We ran PBEsol on Ge diffusion along the Σ5(310)[001] STGB in fcc Cu (remark: the same calculation in r2SCAN missed its lab check) and found that its activation energy for diffusion along [001] (including any defect formation energy) is 0.81 eV, its activation energy for diffusion along [1-30] (including any defect formation energy) is 1.22 eV, its activation energy in the easiest direction minus the bulk value is -1.07 eV and its Ea,gb(min) − Ea,bulk + ΔE_seg is -1.45 eV.
When W self-diffusion along the Σ19 (116)[1-10] symmetric tilt grain boundary in bcc W is calculated with r²SCAN (remark: this method missed its lab check), the activation energy for diffusion along [1-10] (including any defect formation energy) is 1.79 eV and the activation energy for diffusion along [33-1] (including any defect formation energy) is 2.60 eV.
We ran PBEsol on in-plane diffusion of H in the Σ3 (111)/[1-10] symmetric tilt GB of BCC Mo (remark: the same calculation in r2SCAN missed its lab check) and found that its activation energy for diffusion along [1-10] (including any defect formation energy) is 0.64 eV, its activation energy for diffusion along [11-2] (including any defect formation energy) is 0.64 eV, its activation energy in the easiest direction minus the bulk value is 0.48 eV and its Ea,gb(min) − Ea,bulk + ΔE_seg is -0.50 eV.
We ran r²SCAN on Al self-diffusion along the Σ19 (331)[1-10] symmetric tilt grain boundary in fcc Al (remark: this method missed its lab check) and found that its activation energy for diffusion along [1-10] (including any defect formation energy) is 0.80 eV.
We ran r²SCAN on grain-boundary diffusion of Ta along the (10-11)[1-210] symmetric tilt boundary of hcp Ru (remark: this method missed its lab check) and found that its activation energy for diffusion along [1-210] (including any defect formation energy) is 3.88 eV, its activation energy for diffusion along [10-1-2] (including any defect formation energy) is 4.57 eV, its activation energy in the easiest direction minus the bulk value is -1.22 eV and its Ea,gb(min) − Ea,bulk + ΔE_seg is -1.58 eV.
We ran PBEsol on Cu self-diffusion along the coincidence interface of Cu(001) with TiN(001) (matched at 13:9 surface cells, rotated by 33.7°, TiN strained by 1.5% and 1.5%) (remark: the same calculation in r2SCAN missed its lab check; an idealized interface) and found that its activation energy for diffusion along [110] (including any defect formation energy) is 0.71 eV, its activation energy for diffusion along [-110] (including any defect formation energy) is 0.71 eV and its activation energy in the easiest direction minus the bulk value is -1.36 eV.
We ran PBEsol on C diffusion along the Σ5 (001) twist grain boundary in fcc Rh (remark: the same calculation in r2SCAN missed its lab check; may depend on the cell's width) and found that its activation energy for diffusion along [-130] (including any defect formation energy) is 1.15 eV, its activation energy in the easiest direction minus the bulk value is -0.67 eV and its Ea,gb(min) − Ea,bulk + ΔE_seg is -1.30 eV.
When Rh self-diffusion along the coincidence interface of Rh(111) with Al-terminated α-Al2O3(0001) (domain-matched at 3:1 surface unit cells, 30° twist, Al2O3 carrying strains of -2.2% and -2.2%) is calculated with RPBE (remark: the same calculation in r2SCAN missed its lab check; an idealized interface; the cell's two interfaces act on each other across the thin layer), the activation energy for diffusion along [-101] (including any defect formation energy) is 2.36 eV, the activation energy for diffusion along [1-21] (including any defect formation energy) is 2.36 eV and the activation energy in the easiest direction minus the bulk value is -1.08 eV.
When O diffusion along the coincidence interface of Rh(111) with two sheets of graphene (13:16 surface unit cell match, twist angle 13.9°, graphene strain -1.6% and -1.6%) is calculated with r2SCAN+rVV10 (remark: the same calculation in r2SCAN missed its lab check; an idealized interface), the activation energy for diffusion along [-101] (including any defect formation energy) is 0.82 eV, the activation energy for diffusion along [1-21] (including any defect formation energy) is 0.82 eV, the activation energy in the easiest direction minus the bulk value is -0.73 eV and the Ea,gb(min) − Ea,bulk + ΔE_seg is -3.75 eV.
We ran r²SCAN on Se diffusion in the fcc Ag matrix, away from grain boundaries (remark: this method missed its lab check) and found that its Qd, including any defect formation is 1.21 eV.
We ran r²SCAN on Ir self-diffusion along the coincidence interface of Ir(111) with TiN(001) (domain-matched at 16:11 surface unit cells, 4.3° twist, TiN carrying strains of 3.6% and 0.3%) (remark: this method missed its lab check; an idealized interface) and found that its activation energy for diffusion along [-101] (including any defect formation energy) is 2.83 eV, its activation energy for diffusion along [1-21] (including any defect formation energy) is 2.83 eV and its activation energy in the easiest direction minus the bulk value is -1.50 eV.
When C diffusion along the coincidence interface of Rh(111) with O-terminated α-quartz SiO2(0001) (domain-matched at 13:4 surface unit cells, 13.9° twist, SiO2 carrying strains of -1.5% and -1.5%) is calculated with PBEsol (remark: the same calculation in r2SCAN missed its lab check; an idealized interface), the activation energy for diffusion along [-101] (including any defect formation energy) is 1.24 eV, the activation energy for diffusion along [1-21] (including any defect formation energy) is 1.24 eV, the activation energy in the easiest direction minus the bulk value is -0.57 eV and the Ea,gb(min) − Ea,bulk + ΔE_seg is -1.31 eV.
We ran PBEsol on Ge diffusion along the Σ5(310)[001] STGB in fcc Au (remark: the same calculation in r2SCAN missed its lab check) and found that its activation energy for diffusion along [1-30] (including any defect formation energy) is 0.89 eV.
We ran PBEsol on Mo self-diffusion along the coincidence interface of Mo(110) with TiN(001) (domain-matched at 12:10 surface unit cells, 26.2° twist, TiN carrying strains of -1.9% and -4.1%) (remark: the same calculation in r2SCAN missed its lab check; an idealized interface) and found that its activation energy for diffusion along [-111] (including any defect formation energy) is 2.20 eV, its activation energy for diffusion along [1-12] (including any defect formation energy) is 2.20 eV and its activation energy in the easiest direction minus the bulk value is -2.03 eV.